TiNbN2 [R-3m] by DFT-r2SCAN -> density 6.94 g/cc, energy relative to competing phases 99 meV per atom, cohesive energy (E_coh) 6.71 eV per atom, total DOS at the Fermi energy 0.41 per eV per atom
sulvanite-type copper tantalum selenide [P-43m, #215] by r2SCAN+rVV10 -> formation energy -0.57 eV per atom
MgZn3N2I2 [Pbca] by DFT-HSE06 -> calculated bandgap energy 3.07 eV
BaTaO3(100) surface [Pm-3m, #221] by r2SCAN+rVV10 -> surface energy 1.52 J/m²
CuF2 (copper(II) fluoride) [P42/mnm, #136] by DFT-HSE06 -> calculated Eg^dir 4.61 eV
Cr2BeSiB2(113) surface [Amm2, #38], no spin by DFT-r2SCAN -> surface energy 2.86 J/m²
Ba3CdCo2O6 [C2, #5], temperature: 500, grain: 50 by r2SCAN+U (remark: without scattering by spins) -> phonon thermal conductivity κph in the direction where it is highest, from the Boltzmann equation with r2SCAN+U at 500 K 1.34 W/m·K, average lattice thermal conductivity of the isotopically pure crystal at 500 K (BTE, r2SCAN+U) 1.16 W/m·K, BTE-calculated LTC along the a axis at 500 K using r2SCAN+U 1.20 W/m·K, lattice contribution to the thermal conductivity along b at 500 K (Peierls–Boltzmann equation, r2SCAN with a Hubbard U correction) 0.98 W/m·K, c-axis lattice thermal conductivity at 500 K from the Boltzmann transport equation with r2SCAN+U 1.31 W/m·K
ZnNiO2 [R-3m], temperature: 300 by r2SCAN+U (remark: without scattering by spins) -> phonon thermal conductivity κph in the direction where it is highest, from the Boltzmann equation with r2SCAN+U at 300 K 12.36 W/m·K, average lattice thermal conductivity of the isotopically pure crystal at 300 K (BTE, r2SCAN+U) 12.60 W/m·K, BTE-calculated LTC along the a axis at 300 K using r2SCAN+U 12.32 W/m·K, lattice contribution to the thermal conductivity along b at 300 K (Peierls–Boltzmann equation, r2SCAN with a Hubbard U correction) 12.32 W/m·K, c-axis lattice thermal conductivity at 300 K from the Boltzmann transport equation with r2SCAN+U 12.36 W/m·K
Mg2Be2Al2Te7 [C2, #5] by DFT-r2SCAN -> total magnetic moment per atom 0.00 Bohr magnetons per atom
BaHgAuAlTe4 [P31, #144], temperature: 300 by Boltzmann equation in PET-MAD, on a structure that the potential relaxed and DFT didn't -> mean lattice thermal conductivity κL at 300 K (BTE, machine learning potential) 0.32 W/m·K, largest principal value of the lattice thermal conductivity tensor at 300 K (machine learning interatomic potential, phonon BTE) 0.36 W/m·K, lowest principal lattice thermal conductivity (LTC) at 300 K from a phonon BTE calculation with a machine learning potential (MLP) 0.24 W/m·K, ratio of κL along the most conductive direction to that along the least conductive at 300 K (Boltzmann transport, ML interatomic potential) 1.50, average lattice thermal conductivity without isotope scattering at 300 K from the Boltzmann transport equation with a machine-learned interatomic potential 0.32 W/m·K, MLIP-BTE average phonon linewidth normalized by frequency at 300 K 4.10 %
Zn2SnS2Cl4 [P-4m2] by r2SCAN+rVV10 -> formation energy -1.08 eV per atom
CoRuB2 [Pmn21, #31] by DFT-r2SCAN -> atomic volume 8.7 A^3/atom
TiSnO3 [P-31c, #163], carriers: holes by DFT-HSE06 -> hole mass mh along the lowest-mass direction with the HSE06 hybrid functional 0.48 m_0, largest eigenvalue of the HSE06 hole effective mass tensor 0.49 m_0, hole density-of-states effective mass (HSE06) 0.47 m_0, assured hole density-of-states effective mass (HSE06) 0.47 m_0, HSE06 hole complexity factor 1.0, assured hole Fermi surface complexity factor (HSE06) 1.0
SnP2Se3S3 [R3] by DFT-HSE06 -> calculated Eg^dir 1.68 eV
orthorhombic Y2TiO5 by r2SCAN+rVV10 -> calculated bandgap energy 3.87 eV
Ni4Al3Ge [Im-3m] by DFT-r2SCAN -> modulus of rigidity 71 GPa, Young's modulus (Y) 188 GPa